DFT results

| formula | symmetry | system | functional | remark | result |
|---|---|---|---|---|---|
| monoclinic HfO2 | P21/c | Sn on Hf's site next to interstitial O, charge +2, C1 symmetry | RPBE at r2SCAN's lattice | - | shortest O–O bond length at the defect 1.456 Å |
| amorphous In-Zn oxide (In:Zn = 1:3) | - | O atom (bonded to 1 In and 3 Zn; to 2 In and 3 Zn without the defect; 3.56 Å from the defect) at interstitial H (charge -1; as a hydroxyl; nearest metals In at 2.3 Å, Zn at 2.4 Å, Zn at 2.6 Å, In at 2.7 Å and Zn at 2.7 Å) | HSE06 on r2SCAN geometries | such values missed their lab check; a learned potential made the glass; it may ionize in a larger cell; metals trap two of the electrons, and in HSE06 such forms are almost never as stable as charge +1 | ¹⁷O C_Q 0.90 MHz |
| SiCl2I* dissociation into SiCl2* and I* on the Si-terminated C49-TiSi2(021) surface (a < c < b) | - | - | r2SCAN+rVV10//rev-vdW-DF2 | not checked against measurements; the surface itself rearranges; a bond is so stretched that an adsorbate may be little more than its pieces | reaction energy at infinite separation of the adsorbed species -0.84 eV |
| Nb2Se3 | P21/m | r2SCAN structure, axes b < a < c | LAK | - | ρλ product (constant mean free path, from the direction-averaged conductivity) 47.5 ×10⁻¹⁶ Ω m² |
| BaTiO3(001) thin-film capacitor (polar tetragonal P4mm phase) with TiN(001) electrodes at zero bias (short circuit) | - | 16 cation planes thick, ending in TiO2 below and BaO above, rock-salt TiN strained to fit the film, abrupt single-domain model, polarized away from the top interface | TASK on r2SCAN+rVV10 geometries | not checked against measurements; the electrode is strained by up to 6.1%; carriers spilled into the film in r2SCAN+rVV10, so barriers and fields reflect a pinned band edge, not the interface; rough, as the potential in the film isn't linear | internal electric field along the film normal (positive along the polarization) 1.4 MV/cm |
| gas-phase dissociation PH(OMe) → P(OMe) + H | - | - | PBE0-D3(BJ)//ωB97X-D3(BJ) | not checked against measurements | bond dissociation energy D_0 3.04 eV |
| the reaction CH3C* → CH2C* + H* on Al/Ir-terminated IrAl(110) | - | - | harmonic transition-state theory on rev-vdW-DF2 | this method missed its lab check on barriers | log10 of the forward rate constant in s⁻¹ at 200 °C 4.2; log10 of the forward rate constant in s⁻¹ at 300 °C 5.5; log10 of the forward rate constant in s⁻¹ at 400 °C 6.4; lg(k_rev/s⁻¹) at 300 °C, site-normalised, unit coverages 5.2 |
| reaction AlH3(N(CH3)3)* → AlH2(N(CH3)3)* + H* on Ir(111) precovered with 11.6 F per nm² | - | slab cell with a surface area of 1.03 nm² | harmonic transition-state theory on optB88-vdW//rev-vdW-DF2 | the same calculation in rev-vdW-DF2 missed its lab check on clean surfaces' barriers; it may split as it lands; the saddle has no imaginary mode on a rigid slab; may be too fast, as any rise to the separated fragments isn't counted | log10 of the forward rate constant in s⁻¹ at 200 °C 10.6; log10 of the forward rate constant in s⁻¹ at 300 °C 10.9; log10 of the forward rate constant in s⁻¹ at 400 °C 11.1 |